DFT (PBEsol) gives Cd substituting for In in chalcopyrite CuInSe2 in I-42d (1 in 8) a lattice constant a of 5.743 Å, a lattice constant c of 11.64 Å, a mean distance from the doped site to its 4 nearest neighbours of 2.623 Å and a change in volume per atom of -0.343 %.